Relaxed structures from a DFT study of interstitial Ag in MgZnSe2 (P-4m2)

They can include metastable forms and reference structures, such as a clean host or a free molecule. Learned potentials proposed many of the starting structures, and made any amorphous part.

A periodic cell (AgMg12Se24Zn12, charge -1), relaxed in HSE06:
49
Lattice="-4.0806 -8.1612 -5.8158 4.0806 -8.1612 5.8158 -8.1612 4.0806 5.8158" pbc="T T T"
Zn -6.092 -6.128 -2.883
Se -2.107 -12.265 -1.768
Se -2.045 -8.195 -1.507
Se -6.137 -8.143 -1.509
Se -2.042 -4.068 -1.521
Se -6.102 -4.103 -1.407
Mg -0.278 -12.252 0.03
Mg -3.923 -12.213 0.02
Mg -8.166 -8.154 0.016
Mg -4.104 -8.11 0.002
Mg -4.054 -4.076 0.027
Mg -0.026 -4.082 0.007
Mg -8.187 -4.047 -0.02
Se -4.314 -10.105 1.5
Se 0.21 -10.13 1.464
Se -8.175 -6.087 1.494
Se -0.133 -6.139 1.473
Se -8.142 -2.023 1.529
Se -4.055 -2.019 1.517
Se -0.043 -2.01 1.465
Se 0.079 -14.329 1.557
Se -4.104 -6.096 1.562
Zn -2.085 -11.826 1.905
Ag -2.012 -9.31 2.581
Zn 1.93 -6.163 2.78
Zn -10.238 -6.092 2.823
Zn -6.261 -10.128 2.942
Zn -6.165 -6.135 2.926
Zn -10.155 -2.061 2.937
Zn -6.088 -2.01 2.889
Zn -2.03 -1.993 2.924
Zn 2.084 -10.117 2.986
Zn -2.093 -5.963 2.983
Se -6.148 -12.215 4.285
Se 1.989 -8.08 4.343
Se -6.082 -4.055 4.254
Se -6.137 -0.009 4.335
Se -6.289 -8.132 4.366
Se -1.979 -3.96 4.355
Se -2.141 -7.796 4.57
Mg -8.171 -12.207 5.797
Mg -8.118 -4.075 5.758
Mg -4.054 -4.101 5.804
Mg -4.251 -8.11 5.883
Mg -0.037 -8.105 5.876
Se -4.162 -2.061 7.294
Se -4.086 -6.079 7.403
Se -0.039 -6.106 7.412
Zn -2.055 -6.137 8.752

A periodic cell (AgMg12Se24Zn12, charge +3), relaxed in HSE06:
49
Lattice="-4.0806 -8.1612 -5.8158 4.0806 -8.1612 5.8158 -8.1612 4.0806 5.8158" pbc="T T T"
Zn -2.053 -10.207 -2.903
Zn -6.255 -6.129 -2.816
Zn -2.035 -6.128 -2.823
Se -2.085 -12.249 -1.542
Se -6.111 -8.175 -1.53
Se -2.049 -8.18 -1.528
Se -6.085 -4.067 -1.541
Se -2.028 -4.069 -1.538
Mg -0.088 -12.166 -0.008
Mg -8.128 -8.179 0.009
Mg -4.085 -8.161 0.004
Mg -0.031 -8.149 0.014
Mg -8.072 -4.155 0
Mg -4.056 -4.097 -0.004
Mg -0.009 -4.102 0.001
Mg -0.071 -0.078 -0.011
Se -4.066 -10.19 1.525
Se -0.01 -10.183 1.538
Se -4.058 -6.123 1.522
Se -0.006 -6.117 1.53
Se -0.003 -2.068 1.531
Se -4.055 -2.044 1.501
Se -0.062 -14.282 1.559
Se -8.17 -6.154 1.551
Se -8.084 -2.052 1.577
Zn -6.115 -10.199 2.814
Zn -6.093 -5.976 2.814
Zn -2.049 -10.185 2.912
Zn 2.017 -10.207 2.905
Zn -2.025 -6.1 2.917
Zn 2.02 -6.123 2.902
Zn -2.032 -2.048 2.913
Zn -5.953 -2.042 2.997
Se -6.107 -12.306 4.253
Se 2.017 -8.163 4.264
Se -6.138 -8.1 4.252
Se -2.028 -8.149 4.271
Se -6.133 -4.077 4.327
Se -2.059 -4.073 4.284
Se -6.103 -0.005 4.327
Ag -6.11 -10.203 5.821
Mg 0.001 -8.156 5.809
Mg -4.008 -8.086 5.812
Mg -4.065 -4.065 5.825
Mg -0.03 -4.052 5.813
Se -0.005 -6.108 7.316
Se -4.095 -6.098 7.363
Se -4.099 -2.039 7.362
Zn -2.036 -6.264 8.634

A periodic cell (AgMg12Se24Zn12, charge -3), relaxed in HSE06:
49
Lattice="-4.0806 -8.1612 -5.8158 4.0806 -8.1612 5.8158 -8.1612 4.0806 5.8158" pbc="T T T"
Zn -2.156 -6.089 -2.959
Zn -6.179 -6.066 -2.936
Se -6.21 -8.275 -1.8
Se -2.02 -12.227 -1.691
Se -2.172 -3.997 -1.606
Se -6.334 -4.084 -1.474
Se -2.5 -7.587 -1.065
Mg -3.954 -12.091 -0.086
Mg -0.151 -4.209 -0.081
Mg -4.209 -4.17 -0.041
Mg -4.681 -7.78 0.256
Mg -8.555 -4.433 0.504
Se -7.105 -6.517 1.006
Se -0.273 -2.181 1.336
Se -0.105 -14.227 1.391
Se -4.058 -10.054 1.442
Se 0.079 -6.285 1.372
Se -4.24 -2.031 1.381
Se -0.042 -10.18 1.491
Se -8.175 -2.055 1.556
Se -4.002 -5.886 1.844
Ag -10.596 -4.705 2.312
Zn -2.196 -2.179 2.717
Zn -2.053 -10.26 2.922
Zn -6.018 -10.226 2.886
Zn 1.986 -10.137 2.873
Zn -1.838 -6.093 2.853
Zn -6.149 -1.917 2.882
Zn -8.704 -6.031 3.266
Zn -6.16 -6.04 3.286
Se -6.078 -12.248 4.247
Se 2.082 -8.121 4.248
Se -1.959 -8.161 4.256
Se -1.951 -4.067 4.308
Se -6.216 0.101 4.274
Se -5.982 -8.278 4.384
Se -6.034 -3.816 4.418
Mg -8.352 -4.301 5.464
Mg -4.103 -0.225 5.612
Mg -8.173 -8.052 5.66
Mg -3.936 -8.229 5.843
Mg 0.059 -8.114 5.775
Mg -3.976 -4.074 5.819
Mg -8.106 4.013 5.796
Se -0.037 -6.026 7.229
Se -4.113 -6.134 7.287
Se -4.012 -2.077 7.348
Zn -2.056 -6.053 8.649
Zn -6.135 -2.034 8.653

A periodic cell (AgMg12Se24Zn12, charge -2, net moment 1 μB), relaxed in HSE06:
49
Lattice="-4.0806 -8.1612 -5.8158 4.0806 -8.1612 5.8158 -8.1612 4.0806 5.8158" pbc="T T T"
Zn -6.202 -6.082 -2.935
Zn -2.168 -5.988 -2.91
Se -6.222 -8.272 -1.788
Se -2.024 -12.245 -1.664
Se -2.155 -3.932 -1.578
Se -6.316 -4.075 -1.496
Se -2.505 -7.563 -1.101
Mg -0.224 -8.332 -0.311
Mg -3.975 -12.1 -0.078
Mg -0.111 -4.18 -0.085
Mg -4.201 -4.149 -0.052
Mg -4.674 -7.816 0.223
Mg -8.388 -4.363 0.34
Se -7.171 -6.5 1.045
Se -0.168 -2.124 1.322
Se -0.093 -14.257 1.435
Se 0.074 -6.255 1.369
Se -4.206 -2.046 1.403
Se -0.066 -10.183 1.474
Se -4.09 -10.06 1.454
Se -8.221 -2.088 1.571
Se -3.946 -5.922 1.772
Ag -10.55 -4.72 2.379
Zn -2.119 -2.153 2.707
Zn 1.975 -10.11 2.838
Zn -6.041 -10.219 2.909
Zn -2.073 -10.227 2.908
Zn -1.82 -6.111 2.881
Zn -6.15 -1.992 2.875
Zn -5.978 -6.048 3.19
Zn -8.657 -6.085 3.316
Se 2.014 -8.111 4.23
Se -6.201 0.049 4.247
Se -6.107 -12.251 4.295
Se -2.005 -8.163 4.279
Se -1.953 -4.061 4.279
Se -6.047 -8.231 4.378
Se -6.067 -3.91 4.402
Mg -4.108 -0.241 5.625
Mg -8.212 -8.118 5.728
Mg 0.017 -8.121 5.794
Mg -3.977 -4.093 5.804
Mg -3.999 -8.238 5.852
Se -0.053 -6.027 7.246
Se -4.107 -6.139 7.295
Se -4.019 -2.098 7.349
Zn -6.136 -2.022 8.647
Zn -2.06 -6.067 8.674
Mg -4.119 -4.109 11.566

A periodic cell (AgMg12Se24Zn12, charge +2, net moment 1 μB), relaxed in HSE06:
49
Lattice="-4.0806 -8.1612 -5.8158 4.0806 -8.1612 5.8158 -8.1612 4.0806 5.8158" pbc="T T T"
Zn -2.054 -10.202 -2.9
Zn -6.258 -6.135 -2.812
Zn -2.04 -6.123 -2.829
Se -2.076 -12.246 -1.534
Se -6.115 -8.181 -1.521
Se -2.046 -8.176 -1.519
Se -6.09 -4.074 -1.534
Se -2.031 -4.068 -1.528
Mg -0.082 -12.173 -0.004
Mg -8.128 -8.176 0.004
Mg -4.089 -8.161 0.001
Mg -0.026 -8.149 0.016
Mg -8.079 -4.138 -0.01
Mg -4.062 -4.092 -0.006
Mg -0.015 -4.097 0.003
Mg -0.08 -0.076 -0.014
Se -4.068 -10.196 1.519
Se -0.013 -10.184 1.531
Se -4.051 -6.124 1.514
Se -0.007 -6.117 1.523
Se 0.005 -2.065 1.532
Se -4.046 -2.044 1.501
Se -0.066 -14.296 1.562
Se -8.165 -6.142 1.552
Se -8.085 -2.033 1.584
Zn -6.114 -10.2 2.815
Zn -6.084 -5.972 2.806
Zn -2.049 -10.189 2.91
Zn 2.01 -10.203 2.909
Zn -2.025 -6.107 2.921
Zn 2.013 -6.12 2.901
Zn -2.031 -2.054 2.911
Zn -5.951 -2.038 2.986
Se -6.122 -12.313 4.264
Se -2.02 -8.156 4.277
Se 2.017 -8.16 4.269
Se -6.126 -8.093 4.262
Se -6.125 -4.071 4.333
Se -2.048 -4.076 4.29
Se -6.11 -0.001 4.331
Ag -6.115 -10.2 5.819
Mg 0 -8.165 5.805
Mg -3.999 -8.086 5.801
Mg -4.051 -4.071 5.82
Mg -0.028 -4.064 5.812
Se -0.008 -6.117 7.314
Se -4.106 -6.099 7.359
Se -4.101 -2.04 7.36
Zn -2.041 -6.263 8.621

A periodic cell (AgMg12Se24Zn12, charge +3), relaxed in DD-RSH-CAM:
49
Lattice="-4.0806 -8.1612 -5.8158 4.0806 -8.1612 5.8158 -8.1612 4.0806 5.8158" pbc="T T T"
Zn -2.043 -10.197 -2.904
Zn -6.255 -6.139 -2.816
Zn -2.034 -6.119 -2.822
Se -2.081 -12.24 -1.525
Se -6.122 -8.187 -1.515
Se -2.056 -8.173 -1.515
Se -6.087 -4.081 -1.522
Se -2.032 -4.064 -1.519
Mg -0.081 -12.165 0
Mg -8.135 -8.177 0.008
Mg -4.092 -8.167 0.005
Mg -0.029 -8.146 0.011
Mg -8.076 -4.141 -0.005
Mg -4.06 -4.101 -0.006
Mg -0.015 -4.093 -0.002
Mg -0.076 -0.075 -0.014
Se -0.072 -14.295 1.545
Se -4.069 -10.201 1.508
Se -0.018 -10.174 1.515
Se -8.156 -6.139 1.535
Se -4.049 -6.13 1.506
Se -0.008 -6.117 1.512
Se -4.051 -2.051 1.485
Se 0.006 -2.066 1.519
Se -8.079 -2.023 1.565
Zn -6.117 -10.199 2.815
Zn -6.082 -5.977 2.819
Zn -2.052 -10.198 2.913
Zn 2.006 -10.199 2.906
Zn -2.026 -6.111 2.92
Zn 2.017 -6.113 2.901
Zn -2.029 -2.056 2.914
Zn -5.952 -2.042 2.994
Se -6.121 -12.318 4.273
Se -2.017 -8.162 4.29
Se 2.019 -8.157 4.281
Se -6.115 -8.089 4.272
Se -6.127 -4.071 4.343
Se -2.056 -4.079 4.298
Se -6.113 -0.001 4.335
Ag -6.111 -10.199 5.821
Mg 0.007 -8.168 5.809
Mg -3.993 -8.08 5.815
Mg -4.062 -4.072 5.827
Mg -0.026 -4.066 5.819
Se -4.11 -6.091 7.345
Se -0.009 -6.122 7.294
Se -4.101 -2.041 7.344
Zn -2.042 -6.259 8.627

A periodic cell (AgMg12Se24Zn12, charge +2, net moment 1 μB), relaxed in DD-RSH-CAM with forces of up to 0.10 eV/Å left:
49
Lattice="-4.0806 -8.1612 -5.8158 4.0806 -8.1612 5.8158 -8.1612 4.0806 5.8158" pbc="T T T"
Zn -2.057 -10.204 -2.901
Zn -6.257 -6.134 -2.813
Zn -2.042 -6.123 -2.822
Se -2.078 -12.248 -1.518
Se -6.115 -8.181 -1.506
Se -2.046 -8.179 -1.5
Se -6.087 -4.074 -1.518
Se -2.033 -4.065 -1.511
Mg -0.087 -12.17 -0.004
Mg -8.126 -8.176 0.001
Mg -4.091 -8.161 0.002
Mg -0.025 -8.148 0.015
Mg -8.074 -4.139 -0.013
Mg -4.064 -4.089 -0.003
Mg -0.015 -4.096 0.003
Mg -0.083 -0.077 -0.013
Se -4.064 -10.199 1.499
Se -0.014 -10.183 1.517
Se -8.166 -6.141 1.538
Se -4.049 -6.123 1.496
Se -0.011 -6.116 1.507
Se 0.004 -2.065 1.517
Se -4.046 -2.043 1.485
Se -0.069 -14.294 1.55
Se -8.084 -2.035 1.575
Zn -6.11 -10.2 2.807
Zn -6.08 -5.973 2.803
Zn -2.05 -10.189 2.913
Zn 2.009 -10.201 2.91
Zn -2.028 -6.107 2.923
Zn 2.009 -6.121 2.899
Zn -2.035 -2.054 2.912
Zn -5.951 -2.039 2.983
Se -6.12 -12.319 4.279
Se -2.016 -8.156 4.293
Se 2.016 -8.158 4.286
Se -6.128 -8.088 4.278
Se -2.046 -4.075 4.305
Se -6.111 0.001 4.348
Se -6.124 -4.074 4.352
Ag -6.115 -10.201 5.819
Mg -0.001 -8.166 5.807
Mg -3.994 -8.087 5.797
Mg -4.048 -4.072 5.816
Mg -0.03 -4.068 5.812
Se -4.108 -6.1 7.344
Se -0.003 -6.119 7.296
Se -4.103 -2.04 7.344
Zn -2.037 -6.262 8.617

A periodic cell (AgMg12Se24Zn12, charge +1), relaxed in DD-RSH-CAM:
49
Lattice="-4.0806 -8.1612 -5.8158 4.0806 -8.1612 5.8158 -8.1612 4.0806 5.8158" pbc="T T T"
Zn -2.048 -10.205 -2.9
Zn -6.249 -6.133 -2.82
Zn -2.039 -6.123 -2.839
Se -2.068 -12.244 -1.518
Se -6.124 -8.181 -1.498
Se -2.042 -8.173 -1.503
Se -6.1 -4.07 -1.513
Se -2.03 -4.068 -1.511
Mg -0.074 -12.176 -0.001
Mg -8.144 -8.17 0.02
Mg -4.081 -8.158 -0.001
Mg -0.011 -8.147 0.008
Mg -8.099 -4.136 0.002
Mg -4.061 -4.087 -0.007
Mg -0.005 -4.092 0.006
Mg -0.068 -0.066 -0.003
Se -0.084 -14.283 1.548
Se -4.072 -10.199 1.499
Se -0.009 -10.18 1.512
Se -8.165 -6.133 1.52
Se -4.059 -6.117 1.496
Se -0.005 -6.118 1.506
Se 0.007 -2.061 1.513
Se -4.053 -2.043 1.491
Se -8.069 -2.036 1.555
Zn -6.122 -10.2 2.836
Zn -6.101 -5.993 2.824
Zn -2.044 -10.189 2.901
Zn 2.02 -10.198 2.91
Zn -2.027 -6.108 2.913
Zn 2.024 -6.118 2.903
Zn -2.027 -2.052 2.904
Zn -5.973 -2.044 2.996
Se -6.119 -12.321 4.265
Se -2.023 -8.155 4.295
Se 2.024 -8.159 4.29
Se -6.128 -8.085 4.266
Se -6.115 -4.078 4.34
Se -2.047 -4.077 4.31
Se -6.108 -0.005 4.338
Ag -6.117 -10.203 5.824
Mg 0.005 -8.169 5.802
Mg -4.019 -8.101 5.806
Mg -4.062 -4.077 5.826
Mg -0.015 -4.07 5.808
Se -4.102 -6.11 7.331
Se -0.012 -6.125 7.299
Se -4.097 -2.045 7.328
Zn -2.049 -6.25 8.642

A periodic cell (AgMg12Se24Zn12, net moment 1 μB), relaxed in DD-RSH-CAM:
49
Lattice="-4.0806 -8.1612 -5.8158 4.0806 -8.1612 5.8158 -8.1612 4.0806 5.8158" pbc="T T T"
Zn -6.285 -6.131 -2.798
Se -2.053 -12.236 -1.513
Se -6.139 -8.19 -1.458
Se -2.04 -8.155 -1.507
Se -6.141 -4.054 -1.481
Se -2.029 -4.077 -1.529
Mg -4.079 -12.243 0.008
Mg -0.028 -12.216 -0.003
Mg -4.075 -8.157 0.004
Mg -8.177 -4.058 0
Mg -4.063 -4.065 -0.031
Mg -0.007 -4.085 -0.001
Mg -0.024 -0.019 0
Mg -8.147 -8.161 0.069
Se -4.092 -10.201 1.505
Se -0.024 -10.188 1.499
Se -8.17 -6.078 1.496
Se -4.041 -6.092 1.466
Se 0 -6.119 1.503
Se -4.013 -2.043 1.496
Se 0.019 -2.046 1.506
Se -0.166 -14.277 1.594
Se -7.996 -2.024 1.607
Zn -6.097 -5.96 2.809
Zn -6.123 -10.209 2.93
Zn -2.057 -10.2 2.898
Zn 2.022 -10.207 2.887
Zn -10.192 -6.111 2.913
Zn -2.03 -6.11 2.909
Zn 2.033 -6.121 2.911
Zn -10.198 -2.041 2.896
Zn -2.001 -2.043 2.915
Zn -5.945 -2.037 3.017
Se -6.138 -12.408 4.214
Se -6.139 -8.004 4.21
Se -2.031 -8.16 4.292
Se 2.042 -8.174 4.287
Se -2.031 -4.08 4.318
Se -6.084 -4.071 4.363
Se -6.09 -0.011 4.374
Ag -6.135 -10.198 5.82
Mg -4.074 -8.175 5.774
Mg 0.014 -8.183 5.79
Mg -8.162 -4.07 5.81
Mg -4.045 -4.094 5.848
Se -4.125 -6.169 7.284
Se -0.029 -6.152 7.284
Se -4.082 -2.057 7.348
Zn -2.08 -6.29 8.625

A periodic cell (AgMg12Se24Zn12, charge -1), relaxed in DD-RSH-CAM:
49
Lattice="-4.0806 -8.1612 -5.8158 4.0806 -8.1612 5.8158 -8.1612 4.0806 5.8158" pbc="T T T"
Zn -6.09 -6.133 -2.878
Se -2.107 -12.266 -1.763
Se -2.045 -8.195 -1.486
Se -6.14 -8.148 -1.492
Se -2.043 -4.069 -1.507
Se -6.102 -4.094 -1.398
Mg -0.276 -12.256 0.025
Mg -3.925 -12.217 0.015
Mg -8.168 -8.154 0.019
Mg -4.108 -8.11 0.001
Mg -4.056 -4.075 0.025
Mg -0.028 -4.084 0.007
Mg -8.185 -4.045 -0.022
Se 0.204 -10.13 1.445
Se -0.043 -2.012 1.449
Se 0.08 -14.331 1.545
Se -4.307 -10.107 1.484
Se -8.174 -6.085 1.479
Se -4.101 -6.097 1.547
Se -0.136 -6.142 1.458
Se -8.143 -2.023 1.515
Se -4.055 -2.02 1.502
Zn -2.085 -11.815 1.912
Ag -2.011 -9.292 2.586
Zn 1.93 -6.169 2.779
Zn -10.238 -6.088 2.822
Zn -6.256 -10.131 2.941
Zn -6.164 -6.137 2.925
Zn -10.154 -2.063 2.939
Zn -6.088 -2.007 2.886
Zn -2.03 -1.995 2.922
Zn 2.076 -10.118 2.986
Zn -2.093 -5.963 2.988
Se -6.146 -12.217 4.298
Se -6.077 -4.054 4.262
Se -6.286 -8.134 4.379
Se 1.988 -8.082 4.361
Se -1.982 -3.958 4.371
Se -6.138 -0.008 4.35
Se -2.141 -7.795 4.589
Mg -8.17 -12.207 5.797
Mg -8.112 -4.075 5.755
Mg -4.055 -4.101 5.806
Mg -4.249 -8.109 5.884
Mg -0.038 -8.105 5.879
Se -4.16 -2.061 7.282
Se -4.091 -6.078 7.391
Se -0.036 -6.107 7.401
Zn -2.057 -6.138 8.752

A periodic cell (AgMg12Se24Zn12, charge -3), relaxed in DD-RSH-CAM:
49
Lattice="-4.0806 -8.1612 -5.8158 4.0806 -8.1612 5.8158 -8.1612 4.0806 5.8158" pbc="T T T"
Zn -2.154 -6.085 -2.954
Zn -6.176 -6.068 -2.934
Se -6.21 -8.281 -1.792
Se -2.027 -12.227 -1.671
Se -2.173 -3.993 -1.591
Se -6.331 -4.082 -1.462
Se -2.493 -7.601 -1.06
Mg -3.96 -12.087 -0.082
Mg -0.149 -4.214 -0.086
Mg -4.209 -4.166 -0.04
Mg -4.677 -7.775 0.251
Mg -8.548 -4.432 0.504
Se -7.109 -6.523 1.009
Se -0.279 -2.187 1.311
Se -0.102 -14.23 1.377
Se -4.062 -10.048 1.428
Se 0.08 -6.284 1.356
Se -4.237 -2.028 1.365
Se -0.044 -10.182 1.481
Se -8.175 -2.053 1.542
Se -4.004 -5.879 1.834
Ag -10.616 -4.709 2.306
Zn -2.194 -2.187 2.718
Zn -2.058 -10.256 2.922
Zn -6.017 -10.227 2.89
Zn 1.987 -10.135 2.869
Zn -1.837 -6.094 2.853
Zn -6.147 -1.918 2.881
Zn -8.725 -6.046 3.255
Zn -6.152 -6.033 3.293
Se -6.081 -12.251 4.265
Se -1.958 -8.158 4.269
Se 2.075 -8.116 4.258
Se -1.951 -4.072 4.323
Se -6.213 0.1 4.289
Se -5.98 -8.277 4.396
Se -6.022 -3.807 4.436
Mg -8.344 -4.301 5.466
Mg -4.101 -0.222 5.614
Mg -8.171 -8.055 5.663
Mg -3.936 -8.228 5.841
Mg 0.059 -8.112 5.776
Mg -3.971 -4.073 5.823
Mg -8.116 4.012 5.79
Se -0.033 -6.025 7.217
Se -4.109 -6.134 7.273
Se -4.008 -2.075 7.337
Zn -2.053 -6.055 8.65
Zn -6.133 -2.03 8.648

A periodic cell (AgMg12Se24Zn12, charge -2, net moment 1 μB), relaxed in DD-RSH-CAM:
49
Lattice="-4.0806 -8.1612 -5.8158 4.0806 -8.1612 5.8158 -8.1612 4.0806 5.8158" pbc="T T T"
Zn -6.2 -6.084 -2.933
Zn -2.167 -5.982 -2.903
Se -6.221 -8.279 -1.781
Se -2.03 -12.245 -1.643
Se -2.156 -3.924 -1.562
Se -6.309 -4.072 -1.486
Se -2.502 -7.574 -1.097
Mg -0.22 -8.329 -0.311
Mg -3.982 -12.096 -0.074
Mg -0.109 -4.183 -0.088
Mg -4.2 -4.144 -0.05
Mg -4.67 -7.812 0.219
Mg -8.374 -4.366 0.338
Se -7.175 -6.507 1.045
Se -0.172 -2.129 1.301
Se -0.089 -14.264 1.422
Se -4.094 -10.055 1.439
Se 0.076 -6.253 1.353
Se -4.205 -2.043 1.39
Se -0.069 -10.184 1.46
Se -8.223 -2.09 1.556
Se -3.946 -5.915 1.761
Ag -10.563 -4.72 2.373
Zn -2.117 -2.161 2.707
Zn 1.975 -10.107 2.832
Zn -6.04 -10.222 2.914
Zn -2.078 -10.223 2.906
Zn -1.818 -6.112 2.882
Zn -6.15 -1.994 2.874
Zn -5.972 -6.042 3.195
Zn -8.672 -6.099 3.309
Se 2.007 -8.107 4.24
Se -6.107 -12.254 4.316
Se -2.006 -8.162 4.295
Se -1.954 -4.065 4.295
Se -6.199 0.049 4.26
Se -6.048 -8.23 4.391
Se -6.061 -3.903 4.42
Mg -4.106 -0.24 5.625
Mg -8.211 -8.123 5.732
Mg 0.016 -8.12 5.796
Mg -3.975 -4.091 5.806
Mg -4.001 -8.24 5.851
Se -0.05 -6.026 7.233
Se -4.104 -6.14 7.28
Se -4.014 -2.096 7.337
Zn -6.134 -2.018 8.642
Zn -2.057 -6.068 8.675
Mg -4.128 -4.112 11.561

A periodic cell (AgMg12Se24Zn12, net moment 1 μB), relaxed in DD-RSH-CAM:
49
Lattice="-4.0806 -8.1612 -5.8158 4.0806 -8.1612 5.8158 -8.1612 4.0806 5.8158" pbc="T T T"
Mg -4.067 -8.161 -5.746
Zn -2.043 -10.211 -2.886
Zn -6.111 -6.111 -2.9
Se -2.058 -12.409 -1.602
Se -2.059 -8.005 -1.606
Se -6.133 -8.155 -1.511
Se -6.12 -4.073 -1.506
Se -2.004 -4.072 -1.453
Mg -0.016 -12.219 0
Ag -2.055 -10.198 0.004
Mg -8.159 -8.162 0.008
Mg -4.109 -8.136 -0.002
Mg -8.155 -4.076 0.003
Mg -4.082 -4.07 -0.006
Se -0.008 -14.239 1.496
Se -0.045 -6.168 1.468
Se -8.174 -6.12 1.505
Se -4.102 -6.108 1.499
Se -0.002 -2.056 1.533
Se -8.123 -2.012 1.465
Se -4.079 -2.038 1.502
Se -4.245 -10.197 1.594
Se 0.165 -10.184 1.608
Zn -10.178 -1.881 2.81
Zn -2.037 -10.201 2.898
Zn -6.137 -6.119 2.895
Zn -2.058 -6.127 2.89
Zn -6.111 -2.028 2.906
Zn -2.047 -2.04 2.913
Zn -6.284 -10.211 3.015
Se -2.029 -8.157 4.288
Se -6.141 -8.134 4.334
Se -6.111 -4.078 4.291
Se -2.038 -4.093 4.288
Se -6.111 0.002 4.317
Se -6.139 -12.27 4.357
Se 2.071 -8.174 4.375
Mg -0.008 -8.166 5.815
Mg -4.062 -8.146 5.784
Mg -8.155 -4.094 5.774
Mg -4.066 -4.103 5.789
Mg -0.024 -4.099 5.817
Mg -8.126 -0.013 5.848
Se -4.014 -6.124 7.311
Se 0.021 -6.127 7.322
Se -4.111 -2.071 7.283
Zn -6.162 -2.21 8.626
Zn -2.001 -6.123 8.728
Zn -5.946 -6.119 8.834
